First-principles data

## NaCuS [Pnma]
HSE06 results
calculated energy gap: 2.6 eV

## Ba2Bi [I4/mmm]
r2SCAN results
mass per unit volume: 5.89 g/cm^3
E_compound − E_competing phases: 23 meV per atom
atomization energy per atom: 3.11 eV atom⁻¹
Fermi-level density of states: 0.40 per eV per atom

## NbSBr [No. 160]
optB86b-vdW results
magnetization M: 0.0 μ_B/atom

## Rb2LiRhBr6 [No. 58]
r2SCAN+rVV10 results
mass per unit volume: 4.43 g/cm^3
E_compound − E_competing phases: -15 meV per atom
atomization energy per atom: 3.20 eV atom⁻¹

## GeHF3 [No. 160]
rev-vdW-DF2 results
magnetization M: 0.0 μ_B/atom

## BaFeSi [No. 194]
r2SCAN results
magnetization M: 0.0 μ_B/atom

## Eu2HfO4 [No. 14]
PBE results
E_f: -3.1 eV atom⁻¹

## Mo2RuB2 [P4/mbm]
r2SCAN results
average volume per atom: 11 Å³ per atom

## AgLuAu2Cl6 [No. 2]
r2SCAN results
magnetization M: 0.0 μ_B/atom

## LiOH·2H2O [P1]
HSE06 results
calculated energy gap: 6.8 eV

## LaSeS [No. 71]
r2SCAN results
mass per unit volume: 4.95 g/cm^3
E_compound − E_competing phases: 20 meV per atom
atomization energy per atom: 5.22 eV atom⁻¹

## LiTlSnO4 [No. 74]
HSE06 results
calculated energy gap: 2.6 eV